Simulation summary

r²SCAN+rVV10 with HSE06 band edges run on 2H-WS₂ (P6₃/mmc), F replacing S (F_S) (remark: this method missed its lab check on levels) finished: zero-phonon transition energy for electron capture by the q = +1 defect = 0.80 eV, lattice reorganization energy λ (e⁻ capture, initial q = +1) = 0.39 eV, mean phonon energy Eph for capture of an electron by the +1 charge state = 25 meV, lower bound on the Huang–Rhys factor S for electron capture in charge state +1 = 15.5, classical electron capture barrier for charge state +1 = 0.11 eV, PL band width W(300 K) for electron capture by the +1 state = 0.35 eV
DFT-r2SCAN run on bcc Nb, Pt-vacancy complex (Vac_Nb–Pt_Nb), in the lowest form on its migration path (remark: the same calculation in PBEsol missed its lab check) finished: Ω_rel = -11.8 Å³